Q: What does r2SCAN+rVV10 give for interstitial Ta in orthorhombic Sb2Se3 (Pnma) (remark: this charge state isn't settled)?
A: The r_min(Ta–Se), charge state q = +5 is 2.41 Å and the r_min(Ta–Se), charge state q = -1 is 2.38 Å.